AlClF2 adsorbed on Al/Co-terminated CoAl(110) | RPBE//rev-vdW-DF2 (remark: the same calculation in rev-vdW-DF2 missed its lab check) | adsorption energy (negative if bound): -1.17 eV | formation energy (against Al(s), HCl(g), HF(g) and H2(g)): -4.48 eV
substitutional hydrogen on an oxygen site, H_O, in amorphous indium gallium zinc oxide (In:Ga:Zn = 1:2:1), charge state +1, H bonded to Ga (1.61 Å) and In (2.00 Å), closest O 2.59 Å away from H | DFT-r2SCAN (remark: a learned potential made the glass; this method's wavenumbers just missed their lab check) | highest harmonic wavenumber of H: 1748 cm-1 | Bader charge of H: -0.46 e
interstitial oxygen in amorphous indium gallium oxide (In:Ga = 3:1), site where it relaxes to a peroxide ion in the 0 charge state, one O coordinated to In at 2.20 and 2.24 Å, the other to Ga at 1.89 Å and In at 2.14 Å, Fermi level at the CBM, relative to ½O<sub>2</sub> | DD-PBE0 (remark: a learned potential made the glass; not checked against measurements, and a related check on crystals missed; a single hole may be bound too weakly; one site in one model) | formation energy (charge -1): 0.07 eV
wet-etch step in which HF in water breaks the In-P bond of the InP cluster model In(OH)<sub>2</sub>(H<sub>2</sub>O)-PH<sub>2</sub>, 3 additional explicit water molecules, 1 M etchant, pathway in which the metal first binds the incoming group | PBE0-D3(BJ)/SMD//B3LYP-D4 (remark: this method missed its lab check; the metal has fewer neighbors than in many solids, so may react far more easily than its film; the metal may hold too few waters; ωB97M-V's barriers on metals are below measured ones) | Gibbs energy barrier at 25 °C (largest rise from the reactants or any minimum reached first, even off the path): 80.1 kJ/mol | log10 of the Eyring rate per bond in s⁻¹ (25 °C, 1 mol/L of etchant): -1.2
single Ru atom on freestanding pristine monolayer InSe, transition state for permeation through the layer | r2SCAN+rVV10 | distance from the sheet's mid-plane: 3.87 Å | Bader charge of Ru: 0.37 e | shortest Ru-Se distance: 2.55 Å | deformation energy of the sheet: 0.25 eV
F<sub>2</sub> on the α-cristobalite SiO<sub>2</sub>(101) facet with 4.9 Si–CH<sub>3</sub> moieties per nm², adsorbed as the whole molecule, 0.61 per square nanometre | rev-vdW-DF2//r2SCAN+rVV10 (remark: not checked against measurements; at best metastable, as a reacted form is lower in r2SCAN+rVV10) | adsorption energy (negative if bound): -0.19 eV
B4 zinc oxide, vacancy-vacancy pair (Vac<sub>O</sub>–Vac<sub>Zn</sub>), charge +2, spin 1, about Cs symmetry, nucleus: Zn with 4 O at 1.90 to 2.00 Å, 4.69 Å from the atom with the most spin | PBEsol on HSE06 geometries | quadrupole coupling eQVzz/h of ⁶⁷Zn: -12.1 MHz | net spin on the atom (in its Voronoi cell): 0.012 electrons
bare W(110) slab, tris(dimethylamino)(methyl)silane adsorbed, 1.13 nm² supercell | RPBE//r2SCAN+rVV10 (remark: not checked against measurements) | molecular adsorption energy (negative if bound): 1.14 eV
SiCl<sub>3</sub>CH<sub>3</sub>* ⟶ SiCl<sub>2</sub>CH<sub>3</sub>* + Cl* at the Ni-terminated (100) facet of δ-phase Ni<sub>2</sub>Si (lattice constants b < a < c) | RPBE//rev-vdW-DF2 (remark: not checked against measurements) | reaction energy (each species adsorbed separately): -0.66 eV
removal of one iodine atom from an isolated GeBrI<sub>3</sub> molecule to leave GeBrI<sub>2</sub> | B2GP-PLYP-D3(BJ)//ωB97X-D3(BJ) (remark: not checked against measurements) | bond dissociation energy at 0 K: 2.37 eV
gas-phase reaction SnMe3(OH) → SnMe3 + OH | PBE0-D3(BJ) (remark: not checked against measurements) | bond dissociation enthalpy at 298 K: 385.3 kJ/mol | reaction entropy at 298 K and 1 bar: 138 J/(mol K)
CH adlayer on the Ni/Si-terminated NiSi(010) surface (b < a < c), surface cell area 1.16 nm² | rev-vdW-DF2 (remark: not checked against measurements; the surface itself rearranges) | mean formation energy per adsorbate (8.7 per nm², against CH4(g) and H2(g)): 1.40 eV | mean formation energy per adsorbate (10.4 per nm², against CH4(g) and H2(g)): 1.55 eV | mean formation energy per adsorbate (13.9 per nm², against CH4(g) and H2(g)): 1.74 eV
single gas-phase pair of neutral Se and Bi atoms, pair energy minus the sum of the isolated-atom energies, lowest state found | scalar-relativistic r2SCAN (remark: not checked against measurements) | interaction energy (0.8 Å apart): 645.6 eV | interaction energy (0.9 Å apart): 398.1 eV | interaction energy (1 Å apart): 249.6 eV
low-density a-InGaZnO<sub>4</sub> model with ρ = 4.75 g·cm⁻³, O atom (bonded to 3 In at 2.08 to 2.17 Å), quenched sample no. 5, free of defects | HSE06 on r2SCAN geometries (remark: such values missed their lab check; a learned potential made the glass) | quadrupole coupling C_Q of ¹⁷O: 3.58 MHz
monoclinic HfO2(010) between Mo(110) electrodes, mean line of the regular Mo atoms inside the electrode in a stack | r2SCAN ΔSCF (remark: one small model of the interface) | core-level Mo 3d5/2 binding energy (from the Fermi level, calibrated to one measured line): 228.13 eV
gas-phase dissociation Cu(nacnac)(NH3) → Cu(nacnac) + NH3, nacnac: N,N'-dimethyl-2,4-pentanediiminato | r2SCAN-D4//ωB97X-D3(BJ) (remark: not checked against measurements) | bond dissociation energy at 0 K: 0.78 eV
unsupported (101) slab of rutile TiO<sub>2</sub> (space group P42/mnm) containing 6 cation layers, 2×1 in-plane cell, uptake of 5 HF per face per 50 Å² | LDA on r2SCAN+rVV10 geometries (remark: not checked against measurements; some molecules are loosely bound and turn easily; sensitive to the arrangement of H) | magnitude of the difference between its faces' vacuum levels: 0.00 eV
F-terminated Si(111) with one F per top-layer Si atom, etch step (*Si)3SiF + H2O(g) + H2O(g) → (*Si)3Si(OH) + HF(g) + H2O(g) (H2O replacing F, with a second H2O as the proton's relay), 1.15 nm² surface cell | transition-state theory on ωB97M-V//r2SCAN+rVV10 (remark: r2SCAN+rVV10 missed its lab check on barriers; the products lie above the transition state) | log10 of the rate constant of crossing the barrier in s⁻¹ (from the adsorbed state, 25 °C): 8.3 | log10 of the rate constant of crossing the barrier in s⁻¹ (from the adsorbed state, 250 °C): 10.3 | log10 of the rate constant of crossing the barrier in s⁻¹ (from the adsorbed state, 600 °C): 11.3
rutile TiO2, (100) film clamped to the lattice of SnO2, space group Pnn2 | DFT-PBEsol (remark: not checked against measurements) | strain energy relative to the stress-free cell: 237.1 meV per formula unit | mean in-plane stress (positive if tensile): 13.5 GPa | strain imposed on the film's plane through the basal lattice constant (positive if tensile): 3.83 % | strain imposed on the film's plane through lattice constant c (positive if tensile): 9.26 %
the aqueous oxidation of the Si-Si bond of SiHF2-SiH3 (a cluster model of silicon) by peracetic acid, 3 further explicit waters, etchant at 1 mol/L, multistep oxidation | ωB97M-V/C-PCM//B3LYP-D4 (remark: this method missed its lab check; in ωB97M-V/SMD it lies below a neighboring minimum, so is no barrier from that side) | Gibbs energy of the first transition state relative to the separated reactants (Si-O forms and H transfer, 25 °C): 35.3 kJ/mol
gaseous SiF2BrI, name: bromodifluoroiodosilane | ωB97X-D3(BJ) | F-Si-I angle: 110 degrees
amorphous indium gallium zinc oxide with an atomic ratio of In:Ga:Zn = 1:1:2, Zn atom (bonded to 4 O; 3.76 Å from the defect) at interstitial H (charge -1; as a hydroxyl; nearest metals Ga at 2.5 Å, In at 2.7 Å, Ga at 2.8 Å, In at 3.0 Å and Zn at 3.1 Å) | DFT-r2SCAN (remark: not checked against measurements; a learned potential made the glass; the structure isn't a minimum in HSE06; metals trap two of the electrons, and in HSE06 such forms are almost never as stable as charge +1; includes a lasting rearrangement of the glass; without the cell's charged background, about 0.2 eV higher per unit of positive charge; with the core hole its sign may differ) | initial-state Zn 1s binding-energy shift (relative to its element's mean in the defect-free film): -0.37 eV | initial-state Zn 1s binding-energy shift (relative to the same atom without the defect): -0.07 eV
bare TiN(100), surface Ti atom (bonded to 5 N, and to Cl of the adsorbate; level with the adsorbate-free surface's top heavy atom; one of 2 alike) beside intact adsorbed MoO2Cl2, coverage 0.86 per nm² | r2SCAN on r2SCAN+rVV10 geometries | Bader charge of Ti (ground state): 1.86 e | Bader charge of Ti (with the core hole, counting its charge): 1.48 e
interstitial H in a stack of amorphous HfO2 between Ti3AlC(001) electrodes, 0.9 Å from the electrode's outer plane at interface 1, 7.2×10¹³ per cm² | DFT-PBEsol (remark: one site in one model) | number of Bader electrons that the electrode gains from the defect: -0.65 | Bader charge of the H atom: -0.77 e